Formula & Symmetry & Method & Formation energy from the elements [eV atom⁻¹] \\
\hline
ZnAgZr2 & P4/mmm & AM05 & -0.16 \\
Rb2AuBr & Fm-3m & GGA-PBEsol & -0.95 \\